Simulation summary

MACE-MPA-0 (machine-learned potential) gives In5Zn in No. 65 (remark: doubtful: it relaxed to a cell whose proportions differ from the given one's by over 8%) a volume of 25 Å^3/atom. DFT-r2SCAN gives ScInF4 in No. 15 a directional harmonic mean hole mass ⟨1/m_h*⟩⁻¹ of 0.972 mₑ.